Computed values

Compound  Space group  Case  Functional  Result
AlIn2N3  No. 36  -  DFT (r2SCAN)  bulk modulus 161 GPa
Nb8MgO14  No. 55  -  DFT (r2SCAN)  shear modulus 90 GPa; Young's modulus 231 GPa
ZnSiBiSb (0001) surface  No. 160  -  r²SCAN+rVV10  surface energy 0.4 J/m²
BeHg3Te4  No. 215  palladium interstitial  r²SCAN+rVV10  binding energy of one added Pd atom -0.59 eV; volume that one added Pd atom takes up 8.6 Å³; change of the cell's net moment with one Pd atom added 0.00 μB